pristine W(110), MoCl5 adsorbed, 1.13 nm² cell
functional: r²SCAN+rVV10
remark: a lower, reacted state exists
shortest Mo–W distance between the molecule and the surface (Mo in the molecule, W in the surface): 2.74 Å
shortest Cl–W distance between the molecule and the surface (Cl in the molecule, W in the surface): 2.42 Å
maximum Mo-Cl bond elongation upon adsorption: 18 %
adsorbate net charge from Bader analysis: -1.73 e